Computed values

When interstitial Ba in Ba3(VO)2(PO4)4 (space group P-1) (in equilibrium with the phases into which the crystal would decompose) is calculated with r2SCAN with HSE06 band edges (remark: further charges may be stable), the formation energy with Fermi level at valence band top (charge +2) is -1.54 eV. When tetragonal VPd14Pt (space group No. 123) is calculated with r2SCAN+SOC, the magnetic anisotropy constant is 0.74 MJ/m³ and the magnetic anisotropy energy is 1.1 meV per magnetic atom.